## hexagonal NbP (P6̄m2)
DFT (LDA) results
remark: doubtful: it includes the strain energy of another functional's geometry
energy relative to the I41md structure: 10.48 meV/atom

## cubic TaAs (F4̄3m)
DFT-PBE results
remark: doubtful: it includes the strain energy of another functional's geometry
energy relative to the I41md structure: 1056 meV/atom

## WC-type NbN (P6̄m2)
rSCAN results
remark: doubtful: it includes the strain energy of another functional's geometry
energy relative to the I41md structure: -33.78 meV/atom

## cubic NbAs (Fm3̄m)
PET-MAD-S 1.6 (machine-learned potential) results
energy relative to the I41md structure: 487.0 meV/atom